First-principles data

- SrLa2O4 [Pnma]: r²SCAN shear modulus 43 GPa, elastic modulus (E) 111 GPa
- GdCo2B2 [I4/mmm]: r²SCAN shear modulus 109 GPa, elastic modulus (E) 264 GPa
- Mg2TeO5 [C2/c]: r²SCAN shear modulus 75 GPa, elastic modulus (E) 190 GPa
- Co3AlSi5 [C2/c]: r²SCAN shear modulus 61 GPa, elastic modulus (E) 164 GPa
- trigonal V6C5: GGA-PBEsol shear modulus 189 GPa, elastic modulus (E) 457 GPa
- ScGeSe [P4/nmm]: r²SCAN shear modulus 49 GPa, elastic modulus (E) 124 GPa
- Sc2SbSe [Pnma]: r²SCAN shear modulus 47 GPa, elastic modulus (E) 117 GPa
- Li2Sn2Se3 [C2/m]: r2SCAN+rVV10 shear modulus 19 GPa, elastic modulus (E) 45 GPa
- Zn2Si2AsP3 [C2]: r²SCAN shear modulus 57 GPa, elastic modulus (E) 141 GPa
- AgBi3Ta12O36 [P1]: r²SCAN shear modulus 71 GPa, elastic modulus (E) 169 GPa
- Y2AgZn16 [R3m]: r²SCAN shear modulus 55 GPa, elastic modulus (E) 138 GPa
- 1T-CrSe2: r²SCAN shear modulus 19 GPa, elastic modulus (E) 50 GPa
- Hg2BeTe3 [Cmc2_1]: r2SCAN+rVV10 shear modulus 20 GPa, elastic modulus (E) 52 GPa
- Hf2Ta2C3 [R-3m]: r²SCAN shear modulus 182 GPa, elastic modulus (E) 441 GPa
- Li2FeW2O8 [P-1]: r2SCAN+rVV10 shear modulus 60 GPa, elastic modulus (E) 154 GPa
- Y3GaO [Pnma]: r²SCAN shear modulus 35 GPa, elastic modulus (E) 91 GPa
- TiV2Mo3B4 [Amm2]: r²SCAN shear modulus 208 GPa, elastic modulus (E) 502 GPa
- Cu8Cd4Sn3RuTe8Se8 [Imm2]: r2SCAN+rVV10 shear modulus 21 GPa, elastic modulus (E) 56 GPa
- Ti2InN MAX phase: LDA shear modulus 93 GPa, elastic modulus (E) 234 GPa
- Pb15RhTe24 [P1]: r2SCAN+rVV10 shear modulus 11 GPa, elastic modulus (E) 29 GPa
- MgScAlO4 [P2_1/m]: r2SCAN+rVV10 shear modulus 80 GPa, elastic modulus (E) 208 GPa
- In3S4 [I-43m]: r²SCAN shear modulus 28 GPa, elastic modulus (E) 71 GPa
- Hf5GaSn3 [P63/mcm]: r²SCAN shear modulus 78 GPa, elastic modulus (E) 194 GPa
- Fe15NiP64 [C2]: r²SCAN shear modulus 125 GPa, elastic modulus (E) 290 GPa